DFT results

[PET-MAD-S 1.6 (machine-learned potential)] monoclinic AlHgCsP2 in C2/m, monoclinic: lowest optical phonon frequency at Γ (imaginary shown as negative) = 30.31 cm⁻¹
[PET-OMat-S (machine-learned potential)] tetragonal Al4Fe5Si in P4/mmm, tetragonal: lowest optical phonon frequency at Γ (imaginary shown as negative) = 105.5 cm⁻¹